Computed values

r2SCAN's harmonic phonons, and in part a learned potential's expansion of a structure that it relaxed and DFT didn't gives KMgBi (P4/nmm, #129) a zero-point renormalization of the band gap (r2SCAN phonons) of -70 meV, a band-gap shift ΔE_g at 300 K from the static-lattice value, using r2SCAN phonons of -190 meV and a band gap temperature coefficient near 300 K (r2SCAN phonons) of -0.505 meV/K. r2SCAN's harmonic phonons, and in part a learned potential's expansion of a structure that it relaxed and DFT didn't predicts that MgSO4 (Cmcm) has a zero-point renormalization of the band gap (r2SCAN phonons) of -846 meV, a band-gap shift ΔE_g at 300 K from the static-lattice value, using r2SCAN phonons of -1024 meV and a band gap temperature coefficient near 300 K (r2SCAN phonons) of -1.146 meV/K. r2SCAN's harmonic phonons, and in part a learned potential's expansion of a structure that it relaxed and DFT didn't predicts that Mg2PN3 (Cmc21, #36) has a zero-point renormalization of the band gap (r2SCAN phonons) of -499 meV, a band-gap shift ΔE_g at 300 K from the static-lattice value, using r2SCAN phonons of -605 meV and a band gap temperature coefficient near 300 K (r2SCAN phonons) of -0.692 meV/K. r2SCAN's harmonic phonons, and in part a learned potential's expansion of a structure that it relaxed and DFT didn't gives CsYCdSe3 (Cmcm, #63) a zero-point renormalization of the band gap (r2SCAN phonons) of -120 meV, a band-gap shift ΔE_g at 300 K from the static-lattice value, using r2SCAN phonons of -286 meV and a band gap temperature coefficient near 300 K (r2SCAN phonons) of -0.732 meV/K.